First-principles data

Crystal; Case; Theory; Remark; Polarization switching barrier [meV per formula unit]
zinc- and hafnium-codoped wurtzite Al0.75Sc0.25N, with 2.08% and 2.08% of cation sites occupied, respectively; zero external stress, single Al34Sc12HfZnN48 SQS cell, lowest-lying free (unconstrained) switching path found, 48-f.u. cell; PBEsol; not checked against measurements; 66.4